Rb2TiSi3O9 (P63/m) (temperature: 300, mass of: Rb, mass: 10.0) was studied in Boltzmann equation in r2SCAN, with Rb's mass set to 10, where its share of κ_lat due to interband phonon tunnelling at 300 K (r2SCAN, Boltzmann equation, mass substitution on one element) equals 16.01 %, its 4-phonon to total scattering rate ratio τ_4ph⁻¹/τ_tot⁻¹ for heat-carrying modes with one element's mass rescaled (phonon BTE, r2SCAN, 300 K) equals 12.6 %, its Λ50 at 300 K (phonon BTE, r2SCAN, mass of one element changed) equals 23.4 nm, its lattice thermal conductivity along the a axis at 300 K from the Boltzmann transport equation in r2SCAN with the atomic mass of one element changed equals 3.13 W/(m K), its κL along b at 300 K (r2SCAN, phonon BTE, modified mass for one element) equals 3.13 W/(m K) and its κph ∥ c (300 K, phonon BTE, DFT-r2SCAN, modified mass for one element) equals 4.81 W/(m K).
MgZn4Te5 (I-4m2) (temperature: 300, mass of: Mg, mass: 65.4) was studied in Boltzmann equation in r2SCAN+rVV10, with Mg's mass set to 65.4, where its share of κ_lat due to interband phonon tunnelling at 300 K (r2SCAN, Boltzmann equation, mass substitution on one element) equals 1.33 %, its 4-phonon to total scattering rate ratio τ_4ph⁻¹/τ_tot⁻¹ for heat-carrying modes with one element's mass rescaled (phonon BTE, r2SCAN, 300 K) equals 24.2 %, its Λ50 at 300 K (phonon BTE, r2SCAN, mass of one element changed) equals 282.8 nm, its lattice thermal conductivity along the a axis at 300 K from the Boltzmann transport equation in r2SCAN with the atomic mass of one element changed equals 12.86 W/(m K), its κL along b at 300 K (r2SCAN, phonon BTE, modified mass for one element) equals 12.86 W/(m K) and its κph ∥ c (300 K, phonon BTE, DFT-r2SCAN, modified mass for one element) equals 8.22 W/(m K).
Ba3Zr2O7 (barium zirconium oxide) (I4/mmm) (temperature: 300, mass of: Zr, mass: 178.5) was studied in Boltzmann equation in r2SCAN, with Zr's mass set to 178.5, where its share of κ_lat due to interband phonon tunnelling at 300 K (r2SCAN, Boltzmann equation, mass substitution on one element) equals 14.29 %, its 4-phonon to total scattering rate ratio τ_4ph⁻¹/τ_tot⁻¹ for heat-carrying modes with one element's mass rescaled (phonon BTE, r2SCAN, 300 K) equals 19.2 %, its Λ50 at 300 K (phonon BTE, r2SCAN, mass of one element changed) equals 9.2 nm, its lattice thermal conductivity along the a axis at 300 K from the Boltzmann transport equation in r2SCAN with the atomic mass of one element changed equals 3.67 W/(m K), its κL along b at 300 K (r2SCAN, phonon BTE, modified mass for one element) equals 3.67 W/(m K) and its κph ∥ c (300 K, phonon BTE, DFT-r2SCAN, modified mass for one element) equals 2.01 W/(m K).
Within Boltzmann equation in r2SCAN, with Ga's mass set to 27, YGa3N4 (yttrium gallium nitride) (Cm) (temperature: 300, mass of: Ga, mass: 27.0) is found to have a share of κ_lat due to interband phonon tunnelling at 300 K (r2SCAN, Boltzmann equation, mass substitution on one element) of 0.00 %, a 4-phonon to total scattering rate ratio τ_4ph⁻¹/τ_tot⁻¹ for heat-carrying modes with one element's mass rescaled (phonon BTE, r2SCAN, 300 K) of 2.0 %, a Λ50 at 300 K (phonon BTE, r2SCAN, mass of one element changed) of 59.8 nm, a lattice thermal conductivity along the a axis at 300 K from the Boltzmann transport equation in r2SCAN with the atomic mass of one element changed of 22.20 W/(m K), a κL along b at 300 K (r2SCAN, phonon BTE, modified mass for one element) of 40.66 W/(m K) and a κph ∥ c (300 K, phonon BTE, DFT-r2SCAN, modified mass for one element) of 20.77 W/(m K).
CaB4O7 (Pmn21) (temperature: 300, mass of: Ca, mass: 87.6) was studied in Boltzmann equation in r2SCAN, with Ca's mass set to 87.6, where its share of κ_lat due to interband phonon tunnelling at 300 K (r2SCAN, Boltzmann equation, mass substitution on one element) equals 5.88 %, its 4-phonon to total scattering rate ratio τ_4ph⁻¹/τ_tot⁻¹ for heat-carrying modes with one element's mass rescaled (phonon BTE, r2SCAN, 300 K) equals 5.3 %, its Λ50 at 300 K (phonon BTE, r2SCAN, mass of one element changed) equals 7.9 nm, its lattice thermal conductivity along the a axis at 300 K from the Boltzmann transport equation in r2SCAN with the atomic mass of one element changed equals 5.71 W/(m K), its κL along b at 300 K (r2SCAN, phonon BTE, modified mass for one element) equals 9.17 W/(m K) and its κph ∥ c (300 K, phonon BTE, DFT-r2SCAN, modified mass for one element) equals 8.85 W/(m K).
Within Boltzmann equation in r2SCAN, with Sn's mass set to 195.1, samarium stannate (Fd-3m) (temperature: 300, mass of: Sn, mass: 195.1) is found to have a share of κ_lat due to interband phonon tunnelling at 300 K (r2SCAN, Boltzmann equation, mass substitution on one element) of 7.58 %, a 4-phonon to total scattering rate ratio τ_4ph⁻¹/τ_tot⁻¹ for heat-carrying modes with one element's mass rescaled (phonon BTE, r2SCAN, 300 K) of 8.1 %, a Λ50 at 300 K (phonon BTE, r2SCAN, mass of one element changed) of 88.5 nm, a lattice thermal conductivity along the a axis at 300 K from the Boltzmann transport equation in r2SCAN with the atomic mass of one element changed of 5.71 W/(m K), a κL along b at 300 K (r2SCAN, phonon BTE, modified mass for one element) of 5.71 W/(m K) and a κph ∥ c (300 K, phonon BTE, DFT-r2SCAN, modified mass for one element) of 5.71 W/(m K).
Within Boltzmann equation in r2SCAN, with Se's mass set to 32, ordered Mg0.75Zn0.25Se (P-43m) (temperature: 300, mass of: Se, mass: 32.0) is found to have a share of κ_lat due to interband phonon tunnelling at 300 K (r2SCAN, Boltzmann equation, mass substitution on one element) of 1.51 %, a 4-phonon to total scattering rate ratio τ_4ph⁻¹/τ_tot⁻¹ for heat-carrying modes with one element's mass rescaled (phonon BTE, r2SCAN, 300 K) of 10.1 %, a Λ50 at 300 K (phonon BTE, r2SCAN, mass of one element changed) of 92.0 nm, a lattice thermal conductivity along the a axis at 300 K from the Boltzmann transport equation in r2SCAN with the atomic mass of one element changed of 13.21 W/(m K), a κL along b at 300 K (r2SCAN, phonon BTE, modified mass for one element) of 13.21 W/(m K) and a κph ∥ c (300 K, phonon BTE, DFT-r2SCAN, modified mass for one element) of 13.21 W/(m K).
Ba2S3 (I41md) (temperature: 300, grain: 20, mass of: S, mass: 8.0) was studied in Boltzmann equation in r2SCAN, with S's mass set to 8, where its share of κ_lat due to interband phonon tunnelling at 300 K (r2SCAN, Boltzmann equation, mass substitution on one element) equals 21.36 %, its 4-phonon to total scattering rate ratio τ_4ph⁻¹/τ_tot⁻¹ for heat-carrying modes with one element's mass rescaled (phonon BTE, r2SCAN, 300 K) equals 29.0 %, its Λ50 at 300 K (phonon BTE, r2SCAN, mass of one element changed) equals 8.7 nm, its lattice thermal conductivity along the a axis at 300 K from the Boltzmann transport equation in r2SCAN with the atomic mass of one element changed equals 1.22 W/(m K), its κL along b at 300 K (r2SCAN, phonon BTE, modified mass for one element) equals 1.22 W/(m K) and its κph ∥ c (300 K, phonon BTE, DFT-r2SCAN, modified mass for one element) equals 0.68 W/(m K).